- ScCo7Ga16 [I4/mmm], dilute solid solution of scandium: r2SCAN (remark: with the Sc on Ga) heat of solution of the dopant -0.32 eV, heat of solution of the dopant at saturation 1.42 eV, change of volume by one atom of the dopant -0.5 Å³
- Cu24Ge7Te [Imm2], dilute solid solution of tellurium: r2SCAN heat of solution of the dopant 1.10 eV, heat of solution of the dopant at saturation 1.38 eV, change of volume by one atom of the dopant 10.7 Å³, binding energy of the dopant with a vacancy 0.38 eV
- NiRu7B16 [Imm2], dilute solid solution of nickel: r2SCAN heat of solution of the dopant 0.62 eV, heat of solution of the dopant at saturation 1.12 eV, change of volume by one atom of the dopant -2.6 Å³, binding energy of the dopant with a vacancy 0.14 eV
- Cu24Al7Sn [Fm-3m], dilute solid solution of tin: r2SCAN heat of solution of the dopant 0.58 eV, heat of solution of the dopant at saturation 0.58 eV, change of volume by one atom of the dopant 7.9 Å³, binding energy of the dopant with a vacancy 0.25 eV